Formula; Symmetry; Functional; Remark; Result
CaMnBr4Cl2; No. 5; r2SCAN+rVV10; -; "highest zone-center phonon frequency of the computed cell 343.4 cm-1; largest on-site spin moment 3.135 μ_B; ΔH_mix relative to CaMnCl6 (C2) and CaMnBr6 (C2) -6.972 meV per atom"
CsSr2O6I; No. 146; SevenNet-0 (machine-learned potential); -; "isotropic shear modulus μ (Hill approximation) 25.21 GPa; E_Hill 66.12 GPa; second-order elastic constant C11 106.8 GPa; second-order elastic constant C12 51.46 GPa; second-order elastic constant C13 36.39 GPa; second-order elastic constant C33 76.33 GPa"
Ta3Mg; P4/mmm; HISS; -; bulk modulus K 130 GPa
CdMgSSe; No. 115; r2SCAN; without LO-TO splitting; ω_max(Γ) 353 cm-1